First-principles data

r²SCAN predicts that orthorhombic MoV2Si6 (C222, orthorhombic) has a ⟨V_Bader⟩(V) of 9.7 Å³, a ⟨V_Bader⟩(Mo) of 14.3 Å³ and a ⟨V_Bader⟩(Si) of 13.6 Å³.
r2SCAN+rVV10 gives C18H20N2Se2 (P-1) a C 2p PDOS per atom integrated over occupied states of 2.8, a C 2p-band center vs. VBM (occupied states) of -5.39 eV, a H 1s PDOS per atom integrated over occupied states of 0.7, a H 1s-band center vs. VBM (occupied states) of -6.04 eV, a N 2p PDOS per atom integrated over occupied states of 3.4 and a N 2p-band center vs. VBM (occupied states) of -3.78 eV.
r2SCAN+U predicts that triclinic Mn2Fe3SnP6O24 (P1, triclinic) has a Sn 5p PDOS per atom integrated over occupied states of 0.9, an occupied Sn 5p band center relative to the Fermi level of -6.50 eV, a P 3p PDOS per atom integrated over occupied states of 1.0, an occupied P 3p band center relative to the Fermi level of -5.63 eV, an O 2p PDOS per atom integrated over occupied states of 5.1 and an occupied O 2p band center relative to the Fermi level of -3.44 eV.
r2SCAN+U predicts that monoclinic Ce2TlLiBr8 (P2/m, monoclinic) has a theoretical min. direct gap of 2.07 eV and a theoretical band gap including spin-orbit coupling of 2.01 eV.